Compound	Symmetry	System	Method	Remark	Cd 3d core-level shift relative to the perfect crystal [eV]	Initial-state contribution to the Cd 3d core-level shift relative to the perfect crystal [eV]	Core-hole screening component of the cadmium 3d XPS chemical shift vs. the defect-free crystal [eV]
zinc-blende CdTe	F-43m	I on Te's site next to a vacancy of Cd, charge -1, atom: Cd with 3 Te at 2.81 to 2.82 Å and 1 I at 2.98 Å, 3.0 Å from the defect	r2SCAN ΔSCF	such values missed their lab check, which had only other elements	0.02	-0.04	0.06